{"compound": "RbAg2AsO4", "space_group": "I-42m, #121", "method": "HSE06", "calculated band gap [eV]": 2.20}